Calculated properties

β-Si3N4(0001) with 6.0 OH and 6.0 NH per nm², reaction O-H* + WF6 → O-WF5* + HF (first ligand exchange), 1.50 nm² cell | transition-state theory on r²SCAN+rVV10 (remark: this method missed its lab check on barriers; a lower path may exist) | base-10 logarithm of the forward reaction rate (s⁻¹ per vacant site) for the gaseous reactant at 1 Torr and 100 °C: -5.1 | base-10 logarithm of the forward reaction rate (s⁻¹ per vacant site) for the gaseous reactant at 1 Torr and 200 °C: -3.9 | base-10 logarithm of the forward reaction rate (s⁻¹ per vacant site) for the gaseous reactant at 1 Torr and 300 °C: -3.1 | base-10 logarithm of the forward reaction rate (s⁻¹ per vacant site) for the gaseous reactant at 1 Torr and 400 °C: -2.5
surface-hydroxylated m-HfO2(-111) (2.3 OH_t and 2.3 OH_br per nm²), Cl atom (bonded to Ga) of intact adsorbed GaCl3, coverage 0.76 per nm² | r²SCAN ΔSCF on r²SCAN+rVV10 geometries (remark: its lab check passed, but had no case like this) | binding energy Eb of the chlorine 2p3/2 level with respect to the vacuum level of the surface without adsorbates (calibrated to one measured line): 204.01 eV
Si vacancy with added H near the interface of pseudomorphic Si0.75Ge0.25 on Si(001), 3.4 Å into the Si from interface 1 | HSE06 (remark: one site in one model; this method missed its lab check) | isotropic part of the 29Si hyperfine tensor at the atom with the largest spin, charge state -2: -518.0 MHz
amorphous InGaZnO4 (a-InGaZnO4), Zn atom (neighbours O at 1.92, 1.95 and 2.16 Å; H at 1.58 Å; nearest metal Ga at 2.84 Å; 1.58 Å from the defect) at an O vacancy holding one H (charge -1; as H on metal; the missing O was bonded to 2 Ga and 1 Zn; nearest metals Ga at 1.5 Å, Ga at 1.5 Å, Zn at 2.0 Å, Zn at 3.8 Å and In at 3.8 Å) | LAK ΔSCF on r²SCAN geometries (remark: not checked against measurements; a learned potential made the glass; metals trap two of the electrons, and in HSE06 such forms are almost never as stable as charge +1; without the cell's charged background, about 0.2 eV higher per unit of positive charge) | ΔBE(Zn 2p) relative to the Zn mean in the defect-free film: 0.08 eV
bare Ir(111), C atom (bonded to 3 H and C; one of 4 alike) of intact adsorbed Hf(NEtMe)4, coverage 0.63 per nm² | r²SCAN ΔSCF on r²SCAN+rVV10 geometries (remark: not checked against measurements; the hole is probably overscreened in this small cell; a charge-transfer final state, so the main line may lie higher) | core-level C 1s binding-energy shift (relative to C bonded to 3 H and C in gaseous Hf(NEtMe)4, after adding the adsorbate-free surface's work function): 0.45 eV | final-state (screening) part of the C 1s shift (relative to C bonded to 3 H and C in gaseous Hf(NEtMe)4, after adding the adsorbate-free surface's work function): -1.18 eV
amorphous InGaZnO_x (In/Ga/Zn molar ratio 1/4/1), Ga atom (bonded to 5 O; 3.84 Å from the defect) at interstitial H (charge -1; as H on metal; nearest metals Ga at 1.6 Å, Ga at 1.6 Å, Ga at 2.5 Å, Ga at 3.1 Å and Ga at 3.3 Å) | LAK on r²SCAN geometries (remark: such values missed their lab check; a learned potential made the glass; usually not the lowest form at this charge; includes a lasting rearrangement of the glass) | C_Q (e²qQ/h) of ⁷¹Ga: 17.1 MHz
clean Ag(111), ordered monolayer of the thiol C11H22S (R-SH → RS* + ½ H2, R = undec-10-enyl), 5.56 molecules per nm², 2 per cell | optB88-vdW on rev-vdW-DF2 geometries (remark: this kind of calculation missed its lab check; without the metal adatoms that real thiolates bind; such changes were mostly too negative; noisy by about 0.05 eV) | work function difference (coated minus uncoated): -0.30 eV
Ga-Zn-O in the amorphous phase (Ga:Zn at. ratio 2:1), Zn atom (neighbours O at 1.96, 2.01, 2.11, 2.15 and 2.30 Å; nearest metal Ga at 2.86 Å; 4.2 Å from the defect) at an O vacancy holding one H (charge 0; as H on metal; the missing O was bonded to 2 Ga and 1 Zn; nearest metals Ga at 1.8 Å, Ga at 1.9 Å, Zn at 3.3 Å, Ga at 3.3 Å and Ga at 3.3 Å) | r2SCAN (remark: not checked against measurements; a learned potential made the glass; the structure isn't a minimum in HSE06; it may ionize in a larger cell; the isotropic part lacks core polarization; this form is never the stable one in HSE06) | contact hyperfine coupling to the Zn-67 nucleus: 13.5 MHz | ⁶⁷Zn hyperfine tensor eigenvalue closest to zero: 13.0 MHz | ⁶⁷Zn hyperfine coupling Ayy (intermediate-magnitude principal value): 13.3 MHz | ⁶⁷Zn HFC tensor principal value of greatest magnitude: 14.2 MHz